{"formula": "bare (111)-oriented Rh", "case": "loss peak (mostly the O-C stretch of CH3 bonded to O) in the infrared difference spectrum (after less before, reacting groups only, field normal to the surface, 20 cm-1 line width) of the step OMe* → O* + CH3* (earlier: OMe is adsorbed alone), 1.0 nm² cell", "xc": "r2SCAN+rVV10", "remark": "not checked against measurements; the product may have lower forms", "IR int. loss (normalized per cell, height-matched single line) [km/mol]": 57}
{"formula": "amorphous ternary oxide containing gallium and zinc in a mole ratio of 1 to 1", "case": "Ga atom (bonded to 4 O; to 5 O without the defect; 2.12 Å from the defect) at an O vacancy (charge +2; the missing O was bonded to 1 Ga and 3 Zn; nearest metals Ga at 2.1 Å, Zn at 2.2 Å, Zn at 2.3 Å, Zn at 2.4 Å and Zn at 3.7 Å)", "xc": "LAK on r2SCAN geometries", "remark": "such values missed their lab check; a learned potential made the glass", "NQCC C_Q for Ga-71 [MHz]": 30.6}
{"formula": "amorphous oxide with a metal composition of In:Ga:Zn = 2:1:3", "case": "O atom (bonded to 2 In, 1 Ga and 1 Zn; 2.99 Å from the defect) at an O vacancy holding one H (charge +1; as H on metal; the missing O was bonded to 1 Ga and 2 Zn; nearest metals Ga at 1.8 Å, Zn at 1.9 Å, Zn at 2.1 Å, Zn at 2.9 Å and Ga at 3.3 Å)", "xc": "LAK on r2SCAN geometries", "remark": "such values missed their lab check; a learned potential made the glass", "¹⁷O quadrupole coupling constant (C_Q) [MHz]": 3.33}
{"formula": "amorphous ternary oxide containing indium and zinc in a mole ratio of 5 to 1", "case": "O atom (neighbours Zn at 2.03 Å (which has 4 O), In at 2.15 Å (6 O), In at 2.15 Å (6 O), In at 2.39 Å (6 O)), defect-free, quenched sample 4, 1 eV broadening, energy scale calibrated to ZnO's measured peak", "xc": "r2SCAN with a full core hole", "remark": "not checked against measurements; a learned potential made the glass", "O K-edge XANES peak height (absolute cross section, peak 1 of 3) [Mb]": 0.93, "σ_peak (O K-edge, 2nd of 3 peaks) [Mb]": 0.91, "peak absorption cross section σ_peak at the oxygen K edge (3rd peak out of 3) [Mb]": 0.70}
{"formula": "β-Ga2O3", "sg": "C2/m", "case": "Mo on Ga's site, charge +1, spin 1, on the Ga site with 6 O at a mean 2.00 Å, about C1 symmetry, nucleus: Mo with 6 O at 1.94 to 2.11 Å, part of the defect and with the most spin", "xc": "hybrid DFT (HSE06)", "remark": "transition-metal guests' couplings missed their lab check; the orbital term is left out, and may be large", "⁹⁵Mo principal hyperfine coupling constant of smallest magnitude [MHz]": 50.8, "principal value of A(⁹⁵Mo) second largest in magnitude [MHz]": 100, "principal value of A(⁹⁵Mo) largest in magnitude [MHz]": 101, "⁹⁵Mo Fermi-contact coupling AFC (core-polarization part) [MHz]": 18.2}
{"formula": "perovskite-type SrTiO₃ in which lead replaces 4 of the strontium atoms in 8 formula units", "case": "one quasi-random cell, stress-free, space group P42mc, pseudocubic axes a ≤ b ≤ c", "xc": "r2SCAN+rVV10", "remark": "not checked against measurements; the cell is polar, so this may be a frozen ferroelectric's response; omits the quantum motion that keeps real SrTiO3 non-polar; includes local shifts around the defects", "ionic polarisation using formal charges [μC/cm2]": 35.9}
{"formula": "tungsten (W)", "sg": "Im-3m", "case": "ordered alloy with Ni substituting for 1 of 16 W atoms, neutral W15Ni cell of symmetry Pm-3m", "xc": "DFT (r2SCAN)", "average lattice parameter a referred to the host unit cell [Å]": 3.150}
{"formula": "zinc-blende gallium(III) arsenide", "case": "complex of a Sn-on-Ga substitution and H in an interstitial position, charge +1, spin 1/2, about C3v symmetry, nucleus: As with 4 Ga at 2.45 Å, 6.22 Å from the atom with the most spin, mean of 3 alike", "xc": "hybrid DFT (HSE06)", "remark": "this charge is never the stable one; the isotropic part lacks core polarization; in a test radical the isotropic part was over 25% off the all-electron value", "isotropic hyperfine coupling to arsenic-75 [MHz]": 20.3, "b(⁷⁵As) (anisotropic hf term, A∥ = a + 2b) [MHz]": 6.94}
{"formula": "aqueous conversion of [Hf(C2O4)2(OH)(H2O)2]⁻ (pentagonal bipyramidal, singlet, ligand bound by 4 carboxyl O) to [Hf(C2O4)2(OH)(H2O)3]⁻ (dodecahedral, singlet, ligand bound by 4 carboxyl O)", "case": "balanced by liquid water; ligand, in any protonation state: oxalate", "xc": "r2SCAN-D4/SMD//B3LYP-D4 with no outer waters", "remark": "not checked against measurements", "standard ΔG at 25 °C [kJ mol⁻¹]": 22.0}
{"formula": "aluminum (110) (clean starting surface, added oxygen coverage 8.9 nm⁻²)", "case": "recoil ejection of O from the surface, kick along the outward normal to the O atom, which has 2 O-Al bonds to the surface and is outermost, 0.90 nm² cell at 0 K, one trajectory after a recoil of 11.0 eV", "xc": "r2SCAN molecular dynamics", "potential energy change at 4.78 fs [eV]": 1.39, "potential energy change at 10.17 fs [eV]": 4.11, "potential energy change at 15.67 fs [eV]": 5.96, "potential energy change at 23.82 fs [eV]": 7.12, "potential energy change at 33.53 fs [eV]": 8.08, "potential energy change at 45 fs [eV]": 8.87}
{"formula": "hydroxylated wz-ZnO(0001) (5.6 μ-OH nm⁻²)", "case": "C atom (bonded to H, 2 C and Hf) of intact adsorbed HfCp(NMe2)3, coverage 0.92 per nm²", "xc": "PBEsol ΔSCF on r2SCAN+rVV10 geometries", "remark": "not checked against measurements; the slab has an unscreened polarization field; partly dissociated, with a bond stretched by over 18%; a bond of the surface opens", "shift in carbon 1s binding energy from that of carbon bonded to H, 2 C and Hf in gaseous cyclopentadienyltris(dimethylamido)hafnium [eV]": -3.48}
{"formula": "cubic Al₈SbAs₇", "sg": "F-43m", "case": "Nb-on-Al substitution, an ordered alloy, on the 16e site with 4 As neighbours at a mean 2.48 Å", "xc": "DD-RSH-CAM", "zero-phonon line energy E_ZPL for capture of an electron by the defect with charge +1 [eV]": 1.43, "structural relaxation energy after a defect of charge +1 captures an electron [eV]": 0.14, "mean energy of the phonons coupled to electron capture by a center of charge +1 [meV]": 37, "Huang–Rhys factor (lower bound) for electron capture in the +1 charge state": 3.9, "classical energy barrier to non-radiative electron capture by the defect in charge state +1 [eV]": 2.89, "emission maximum assuming radiative electron capture by a center of charge +1 [eV]": 1.29}